| Crystal | Symmetry | Case | Functional | Result |
|---|---|---|---|---|
| (100) V$_7$Pt surface | No. 139 | film thickness 4.2 Å | TASK | density of states within about 0.2 eV of the Fermi level 1.410 states/eV per atom |
| TaNbIn | No. 107 | - | N12 | density of states within about 0.2 eV of the Fermi level 0.763 states/eV per atom; mean Fermi velocity 3.581 10⁵ m/s |